compound  space group  theory  mean atomic volume [Å³/atom]
lithium calcium ruthenium oxide (LiCa2RuO6)  I4/m, No. 87  WC  10.9
calcium magnesium zinc selenide (CaMgZn2Se4)  Pm, No. 6  PBEsol  25.5